DFT results

## elementary step CH2C(CH)NH2* → CH2C(C)NH2* + H* on β-Mo2N(001) (Mo/N termination)
rev-vdW-DF2 results
remark: this method missed its lab check; the program warned about an electronic state
energy barrier for the surface reaction from the adsorbed initial state: 0.32 eV

## InGaZnO4 (indium gallium zinc oxide) (P2/m, monoclinic), Al_Zn-V_In pair, Ga and Zn ordered in rows, charge -1, spin 1/2, on the In site with 6 O at a mean 2.19 Å, about Cs symmetry, nucleus: In with 6 O at 2.11 to 2.29 Å, 3.97 Å from the atom with the most spin, mean of 2 alike
PBEsol on HSE06 geometries results
C_Q(¹¹⁵In): -131 MHz
local spin population from Voronoi analysis: 0.000 electrons

## hydroxylated (-111) surface of monoclinic ZrO2 with 4.5 bridging OH groups per nm², P atom (in C4H10O3P; bonded to 3 O and C) of reacted BuPO3H2 (split into C4H10O3P (on Zr) and H (on O)), adsorbed at an areal density of 0.75/nm²
r2SCAN ΔSCF on r2SCAN+rVV10 geometries results
remark: its lab check passed, but had no case like this; other products may be lower
P 2p3/2 binding energy (referenced to the vacuum level of the adsorbate-free surface, calibrated to one measured line): 137.82 eV

## Si(100)-(2×1), with one H on each dimer atom, etch step (*O)2(*SiH)SiF + HF(g) + H2O(g) → (*O)2SiF2 + *SiH2 + H2O(g) (HF breaking the Si-Si dimer bond, with H2O as the proton's relay; O inserted in two of its back bonds), 1.18 nm² cell
transition-state theory on rev-vdW-DF2//r2SCAN+rVV10 results
remark: r2SCAN+rVV10 missed its lab check on barriers
log10 of the surface reaction rate constant in s⁻¹ at 25 °C, from the adsorbed state: -8.3
log10 of the surface reaction rate constant in s⁻¹ at 250 °C, from the adsorbed state: -0.3
log10 of the surface reaction rate constant in s⁻¹ at 600 °C, from the adsorbed state: 3.9

## clean (001) surface of C54-TiSi2, reaction HfCp(NMe2)3 → Hf(NMe2)3* + C5H5* (HfCp(NMe2)3 = (cyclopentadienyl)tris(dimethylamido)hafnium), surface cell area 1.57 nm², p = 10 Pa
transition-state theory on optB88-vdW//r2SCAN+rVV10 results
remark: r2SCAN+rVV10 missed its lab check on sticking probabilities; a higher saddle may lie on the way; other bonds change too; the adsorbed molecule has a nearly broken bond; the product can fall back, so it assumes a further step that takes 1 s; the slab has a lower form; with estimated vibrations
log10 of the site-normalised net rate (s⁻¹) at 150 °C, parallel reactions not considered: -0.6
log10 of the site-normalised net rate (s⁻¹) at 250 °C, parallel reactions not considered: -0.7
log10 of the site-normalised net rate (s⁻¹) at 350 °C, parallel reactions not considered: -1.1
log10 of the site-normalised net rate (s⁻¹) at 450 °C, parallel reactions not considered: -3.4

## 4H-carborundum, Cl_C-V_C pair, 4H polytype, charge +2, spin 1/2, on the quasi-cubic site of C and the quasi-cubic site of C, about C1 symmetry, nucleus: C with 4 Si at 1.87 to 1.89 Å, 1.87 Å from the atom with the most spin, mean of 2 alike
r2SCAN on HSE06 geometries results
local spin population from Voronoi analysis: 0.054 electrons

## rupture of the Si–N linkage upon HF2⁻ attack on Si(NH2)2F–NHSiH3 (a molecular model of silicon nitride) in aqueous media, no further explicit waters, etchant at 1 mol/L, associative path
ωB97M-V/SMD//B3LYP-D4 results
remark: this method missed its lab check; probably overstates the barrier, as another protonated group would leave first; with so few waters the separated reactants lie too high, so the etchant seems too reactive; ωB97M-V's Si-N barriers are far below those from measured etch rates
free energy of activation ΔG_act (25 °C, max. rise from reactants or any prior minimum, even off-path): 49.5 kJ mol⁻¹
lg(k/s⁻¹) per bond from Eyring theory at 25 °C and c(etchant) = 1 mol/L: 4.1
log_10 of the per-bond second-order Eyring rate constant (M⁻¹ s⁻¹) at 25 °C in the dilute limit: 6.8

## abstraction WOCl4(g) + SiH3(g) → WOCl3(g) + SiH3Cl(g)
PBE0-D3(BJ)//ωB97X-D3(BJ) results
remark: the same calculation in ωB97M-V missed its lab check on transition metals' reaction enthalpies; strong spin-orbit coupling is left out
Δ_rH(298 K): -160.7 kJ mol⁻¹